Sr2PdAl2(110) slab (space group C2/c, No. 15) / r2SCAN / γ_surf 0.65 J m-2
Pt2Ge3(001) slab (space group Pnma, No. 62) / r2SCAN / γ_surf 1.10 J m-2
DyAsTe(101) slab (space group Pnma, No. 62) / r2SCAN+rVV10 / γ_surf 0.87 J m-2
ZnInAsSe (space group Pmn21), (122) surface / r2SCAN / γ_surf 0.50 J m-2
cesium auride oxide (Cs3AuO) (space group P6_3/mmc, No. 194), (21-30) surface / r2SCAN+rVV10 (remark: perhaps lowered by a distortion) / γ_surf 0.22 J m-2
Na2HfTe3 (space group C2/m), (131) surface / r2SCAN / γ_surf 0.25 J m-2
Li4BaPd2 (space group I4/mmm), (100) surface / r2SCAN / γ_surf 0.05 J m-2
BaNiIn2(130) slab (space group Cmcm, No. 63), non-spin-polarized / r2SCAN / γ_surf 0.70 J m-2
Sr2RuTaO6 (space group C2/m), (111) surface / r2SCAN / γ_surf 1.42 J m-2
NdCu2Ge2 (space group I4/mmm), (112) surface / r2SCAN / γ_surf 1.29 J m-2
GeSb3Te6(2-1-13) slab (space group R3, No. 146) / r2SCAN+rVV10 (remark: perhaps lowered by a distortion) / γ_surf 0.26 J m-2
strontium lanthanum gallate (SrLaGaO4) (space group Cmcm, No. 63), (001) surface / r2SCAN / γ_surf 1.14 J m-2
Ti3C2N(01-12) slab (space group P-3m1, No. 164) / r2SCAN / γ_surf 1.63 J m-2
alpha-sodium hexafluoroaluminate(100) slab / r2SCAN+rVV10 / γ_surf 0.70 J m-2
dimorphite (tetraarsenic trisulfide) (space group Pnma, No. 62), (011) surface / r2SCAN+rVV10 (remark: perhaps lowered by a distortion) / γ_surf 0.16 J m-2
Ba2CaGe2N2 (space group P21/m), (011) surface / r2SCAN / γ_surf 0.70 J m-2
SrSnI4(100) slab (space group C2/m, No. 12) / r2SCAN / γ_surf 0.02 J m-2
Cu2MgSiTe4 (space group I-42m), (001) surface / r2SCAN+rVV10 / γ_surf 0.45 J m-2
LiMgGaF6(103) slab (space group P4_2nm, No. 102) / r2SCAN / γ_surf 0.85 J m-2
CoNb3S6(0001) slab (space group P6_322, No. 182) / r2SCAN / γ_surf 0.58 J m-2
SrVO2(PO4) (space group P2_1/c, No. 14), (100) surface / r2SCAN / γ_surf 0.63 J m-2
Fe13Ga3 (space group Pm-3m), (111) surface / r2SCAN / γ_surf 2.33 J m-2
BaSrHfNbO6(110) slab (space group F-43m, No. 216) / r2SCAN / γ_surf 1.44 J m-2
MnOs(100) slab (space group Pmma, No. 51) / r2SCAN / γ_surf 2.45 J m-2
Nd2Rh4Sn3(150) slab (space group Cmce, No. 64) / r2SCAN / γ_surf 1.24 J m-2
WOI2Br(310) slab (space group P4_2/mnm, No. 136) / r2SCAN / γ_surf 0.05 J m-2
Sc3Cu2Ga(0001) slab (space group P-3m1, No. 164) / r2SCAN / γ_surf 1.53 J m-2
Sc2Al3(301) slab (space group Fdd2, No. 43) / r2SCAN / γ_surf 1.57 J m-2
Na2ZrTeO6(112) slab (space group P2_1/c, No. 14) / r2SCAN / γ_surf 1.43 J m-2
Sr2Ag12Al5(10-11) slab (space group R-3m, No. 166) / r2SCAN / γ_surf 0.95 J m-2
Y2RhSi(001) slab (space group Amm2, No. 38) / r2SCAN / γ_surf 0.97 J m-2
V3Mn3Si2(0001) slab (space group R32, No. 155) / r2SCAN / γ_surf 2.29 J m-2